First-principles data

Task: estimate the HSE06 hybrid DFT result for SrGeF6 (strontium hexafluorogermanate) in Fm-3m.
Answer: V/N 19 Å³/atom

Q: What does r2SCAN meta-GGA give for NbCoNiAl in F-43m?
A: The average DOS within approximately ±0.2 eV of the Fermi level is 0.681 states/eV per atom, the average vF is 2.941 10⁵ m/s, the degree of spin polarisation around EF is -51.83 % and the largest local spin magnetic moment μ_spin is 1.445 Bohr magnetons.

Task: estimate the GGA-PBEsol result for LiRh2Sn in Fm-3m.
Answer: average DOS within approximately ±0.2 eV of the Fermi level 0.303 states/eV per atom and average vF 7.410 10⁵ m/s

Q: What does GGA-PBEsol give for ScRhPtAu in Pmmm?
A: The average DOS within approximately ±0.2 eV of the Fermi level is 0.799 states/eV per atom, the average vF is 3.274 10⁵ m/s, the VRH shear modulus G is 90.82 GPa, the E_VRH is 236.3 GPa, the direction-averaged Drude plasma frequency is 4.225 eV and the direction-averaged resistivity scaling figure of merit (ρ0λ) is 10.86 10⁻¹⁶ Ω m².

Q: What does WC give for Y3IrZn2 in P4/mmm?
A: The average DOS within approximately ±0.2 eV of the Fermi level is 0.677 states/eV per atom.

Q: What does HSE06 hybrid DFT give for RbScSe2 in R-3m?
A: The computed VBM–CBM gap is 2.4 eV.

Task: estimate the PET-OMAD-S (machine-learned potential) result for Ga2S2Te in I41md.
Answer: bulk modulus K 28 GPa

Q: What does GFN1-xTB (tight binding) give for h-boron nitride (sheared by +3% between the [0001] and [1-100] axes)?
A: The lowest q = 0 optical phonon frequency ν_opt (minus sign if imaginary) is 11.13 cm⁻¹.

Q: What does HSE06 hybrid DFT give for Pb2HgSn3Se6 in C2/m ([010] axis strained uniaxially by -1%)?
A: The V/N is 28 Å³/atom.

Task: estimate the r2SCAN meta-GGA result for VCr3W2 in Amm2 (remark: doubtful: the reference from which the result counts may be unsound).
Answer: formation energy per atom 0.1 eV per atom

Task: estimate the r2SCAN+rVV10 result for Pb4Br4I3Cl in Cm.
Answer: formation energy per atom -1.2 eV per atom

Task: estimate the r2SCAN meta-GGA result for TiTaRu4Al2 in P4/mmm.
Answer: computed VBM–CBM gap 0.0 eV